Q: What does DFT (PBEsol) give for Ag1 Cu2 Fr3 Sb2 (C2/m) (remark: doubtful: the cell and its end members may not have kept one structure)?
A: The mixing energy relative to Fr₃Ag₃Sb₂ and Fr₃Cu₃Sb₂ in the R3̄m structure is -0.853 meV atom⁻¹.

Task: estimate the DFT (PBEsol) result for Ag2 Cu1 Fr3 Sb2 (C2/m) (remark: doubtful: the cell and its end members may not have kept one structure).
Answer: mixing energy relative to Fr₃Ag₃Sb₂ and Fr₃Cu₃Sb₂ in the R3̄m structure -0.195 meV atom⁻¹